First-principles data

| Crystal | Space group | Case | Functional | Formation energy [eV/atom] |
|---|---|---|---|---|
| OsAsS | Pbca | - | r²SCAN+rVV10 | -0.4 |
| WAl2C2 | P6_3/mmc | without spin polarization | DFT-HSE06 | -0.1 |